compound	symmetry	system	theory	remark	result	observed
In3As2Sb	Imm2	-3% uniaxial strain along [100]	DFT-PBE	-	maximum first-shell Sb–neighbour separation r_max 2.859 Å; mean strain normal to the load axis 0.785 %	-
HfTi2Si3C6	P31m	-	DFT-PBE	doubtful	effective mass of electrons 0.34 m0	-
TlI	Fm-3m	-	rev-vdW-DF2	-	B_0 17 GPa	TlI (Cmcm): bulk modulus = 17.1 GPa
AuPbO2	P63/mmc	+1.6% [0001] uniaxial strain	DFT-PBE	-	average DOS within approximately ±0.2 eV of the Fermi level 0.376 states/eV per atom; energy relative to the unstrained structure 1.802 meV per atom; uniaxial stress (+ tensile, − compressive) 1.897 GPa	-
AlB2-type ScB2	P6/mmm	-1% [11-20] uniaxial strain	DFT-PBEsol	-	average DOS within approximately ±0.2 eV of the Fermi level 0.308 states/eV per atom; ⟨v_F⟩ 6.078 10⁵ m/s; energy relative to the unstrained structure 1.598 meV per atom; uniaxial stress (+ tensile, − compressive) -5.062 GPa	-
CuCdGaO3	P3m1	at a pressure of 4 GPa	DFT-r2SCAN	-	cell length a 3.040 Å; c-axis lattice parameter 8.138 Å; ρ_calc 7.488 g/cm³; average nearest-neighbor distance 2.088 Å; shortest O–neighbor distance in the first coordination shell 1.991 Å; maximum first-shell O–neighbour separation r_max 2.273 Å	-
RbLiTa2O6	Amm2	-	DFT-PBE	-	hole conductivity effective mass (directional harmonic mean) 1.681 m0	-
Ag3NO4	P-43n	-	DFT-r2SCAN	-	ρ_calc 6.668 g/cm³; average nearest-neighbor distance 1.755 Å; cell length a 5.848 Å; average N-site bond length (4 nearest neighbors) 1.392 Å	-
GdLaRu4Si4	Cmmm	under biaxial strain of +1% in the (010) plane	DFT-PBEsol	-	cell length a 5.964 Å; cell length b 9.600 Å; c-axis lattice parameter 5.962 Å; ρ_calc 7.907 g/cm³; average nearest-neighbor distance 2.540 Å; shortest Ru–neighbor distance in the first coordination shell 2.374 Å	-
Al2GaN3	Pm	-	DFT-PBE	doubtful: it includes the strain energy of another functional's geometry	heat of formation -1.07 eV per atom	-
CuPt-ordered GaAlAs2	R3m	-0.75% uniaxial strain along [0001]	DFT (LDA)	-	average volume per atom 22.3 Å3/atom	-
W2Mo3	C2/m	+1.5% [100] uniaxial strain	vdW-DF-cx	-	average DOS within approximately ±0.2 eV of the Fermi level 0.559 states/eV per atom	-
Ba2NiB6O12	R-3	-	rev-vdW-DF2	doubtful: it includes the strain energy of another functional's geometry	heat of formation -2.59 eV per atom	-
ZrMnNi2	Pm	lattice fixed to that of ZrTiNi2	AM05	-	average DOS within approximately ±0.2 eV of the Fermi level 0.815 states/eV per atom; ⟨v_F⟩ 2.490 10⁵ m/s; spin polarization near E_F -11.56 %; largest atomic spin magnetic moment 3.579 Bohr magnetons	-
CsAuCuI3	Ama2	-	DFT-PBE	-	hole conductivity effective mass (directional harmonic mean) 1.661 m0	-
GaAlN2	R-3m	-	DFT-PBEsol	-	calculated E_g (direct) 2.483 eV	-